Calculated properties

Formula	Symmetry	Theory	a [Å]	Unit-cell edge length c [Å]
Sr2IrNi	R3m	r2SCAN meta-GGA	4.178	24.39